Calculated properties

Within HSE06, MnZn₂CoSe₄ [P-42m] ([001] axis strained uniaxially by +1.5%) is found to have a volume of 24.5 A^3/atom.
TiNi3Al2 [P4/mmm] was studied in PET-OMat-S (machine-learned potential), where its bulk modulus B equals 155 GPa.
Within rVV10, HfMo2O8 [P-3m1] (-2.4% biaxial strain in the (0001) plane) is found to have a calculated E_gap of 3.21 eV.
CaAl₂O₄ [P2₁/m] (biaxially strained by +0.8% in the (001) plane) was studied in LDA, where its calculated minimum direct band gap equals 5.101 eV.
Within PBEsol+SOC, MgPtCuSn [F-43m] is found to have a formation energy of -0.37 eV/atom.
LiTiTe₂ [P-3m1] was studied in HSE06 (remark: without LO-TO splitting), where its maximum zone-center phonon frequency (no LO-TO splitting) equals 286 cm⁻¹.
AlN [F-43m] ([001] axis strained uniaxially by +3%) was studied in PET-MAD-S 1.6 (machine-learned potential), where its energy difference ΔE with respect to the unstrained lattice equals 6.318 meV per atom and its uniaxial stress (+ tensile, − compressive) equals 6.621 GPa.
NaSrSCl [R3m] was studied in LDA, where its electron band mass equals 0.34 m₀.
La₂InSn [P4/mmm] was studied in PBEsol, where its bulk modulus B equals 55 GPa.
Mg₂SnS₃O [Cm] was studied in HSE06 (remark: without LO-TO splitting), where its maximum zone-center phonon frequency (no LO-TO splitting) equals 573 cm⁻¹.
LiLaNI [R3m] was studied in PBEsol, where its bulk modulus B equals 47 GPa.
Within LDA, SrHgSi [P6₃/mmc] (+2.4% strain along the [0001] axis, no transverse cell relaxation) is found to have an energy difference ΔE with respect to the unstrained lattice of 3.253 meV per atom and a uniaxial stress (+ tensile, − compressive) of 1.792 GPa.
Within TASK, Ba₃NF₃ [Pm-3m] is found to have a calculated E_gap of 1.83 eV.
YCdCu [I4mm] (on the lattice of YAgCu) was studied in r2SCAN, where its mean nearest-neighbour (NN) spacing equals 2.859 Å and its mean distance between the cadmium site and the 14 closest atoms equals 3.139 Å.
HfZr₂Co₆Sn₃ [Immm] was studied in PBEsol, where its speed of sound (longitudinal, polycrystalline) equals 5.362 km/s, its vt (polycrystal) equals 2.893 km/s and its Debye temperature from elastic wave velocities equals 391.2 K.
Within PBEsol, cubic perovskite BaNbO3 [Pm-3m] is found to have a ν_VRH of 0.280, a speed of sound (longitudinal, polycrystalline) of 6.817 km/s, a vt (polycrystal) of 3.767 km/s and a Debye temperature from elastic wave velocities of 523.8 K.
Measurements on CaF2 (Fm-3m) find a thermal conductivity of 9.7 W/(m K) (fluorite, 300 K). Within PET-OMAD-S (machine-learned potential), α-CaF₂ is found to have a Tr(κL)/3 at 300 K of 8.868 W m⁻¹ K⁻¹ and an average lattice thermal conductivity of the isotopically pure crystal at 300 K of 8.912 W m⁻¹ K⁻¹.
Within SevenNet-l3i5 (machine-learned potential), Ba₂CdWO₆ [I4/m] (at p = 2 GPa) is found to have a frequency of the lowest Γ-point optical mode (negative values denote imaginary frequencies) of 21.43 cm⁻¹.
Within r2SCAN, TaW₃ [Immm] (biaxially strained by -2% in the (001) plane) is found to have a cell length a of 3.131 Å, a b of 4.426 Å, a cell length c of 9.221 Å, a mass per unit volume of 19.04 g/cm3, a mean nearest-neighbour (NN) spacing of 2.711 Å and a shortest bond length from Ta to its first coordination sphere of 2.711 Å.
CsIn₄I₅ [I4/m] was studied in LDA, where its volume equals 40.8 A^3/atom.
Within mTASK, SrBi₂O₄ [R-3m] ([11-20] axis strained uniaxially by +3%) is found to have a calculated minimum direct band gap of 4.022 eV.
Within mBEEF, Er₂AsO₂ [I4/mmm] is found to have a net magnetic moment μ of 1.18 μB per atom.
V₂Ir₃In [P4/mmm] was studied in PBEsol, where its DOS within ~0.2 eV of EF equals 0.943 states/eV per atom, its Voigt–Reuss–Hill shear modulus equals 105.5 GPa, its E_Hill equals 277.4 GPa, its elastic constant C11 equals 447.6 GPa, its elastic constant C12 equals 134.3 GPa and its elastic constant C13 equals 178.7 GPa.
Within PBEsol, V₆N₂O [P-31m] is found to have an elastic constant C33 of 438.7 GPa, an elastic constant C44 of 105.5 GPa, a ν_VRH of 0.283, a speed of sound (longitudinal, polycrystalline) of 8.162 km/s, a vt (polycrystal) of 4.492 km/s and a Debye temperature from elastic wave velocities of 684.8 K.
Within HSE06, ordered Ba₀.₅Ca₀.₅F [R-3m] ([11-20] axis strained uniaxially by -0.8%) is found to have a calculated E_gap of 0.00 eV.
Ag₂O₃ [Fdd2] (+3% strain along the [001] axis, no transverse cell relaxation) was studied in DD-RSH-CAM+SOC, where its calculated minimum direct band gap equals 2.502 eV.
Within r2SCAN, NaIr2 [Fd-3m] is found to have a calculated E_gap of 0.00 eV.
Within PBEsol, ordered Mg₀.₅Zn₀.₅O [R3m] ([11-20] axis strained uniaxially by -1.5%) is found to have a volume of 11.8 A^3/atom.
When SiO2 (phase not stated) is measured, the band gap is 9.0 eV (300 K). moganite (SiO₂) [C2/c] was studied in r2SCAN, where its calculated E_gap equals 6.59 eV.
BaTaO₃ [Pm-3m] was studied in r2SCAN, where its volume equals 13.7 A^3/atom.
Within PBEsol, Cu3AsS4 [P-43m] (+3% biaxial strain in the (111) plane) is found to have a frequency of the lowest Γ-point optical mode (negative values denote imaginary frequencies) of 78.40 cm⁻¹.
Rb₂CaMgF₆ [Fm-3m] was studied in HSE06, where its cell length a equals 8.535 Å, its mass per unit volume equals 3.732 g/cm3, its mean nearest-neighbour (NN) spacing equals 2.240 Å, its shortest bond length from Mg to its first coordination sphere equals 2.015 Å and its longest Mg–neighbour distance in the first coordination sphere equals 2.015 Å.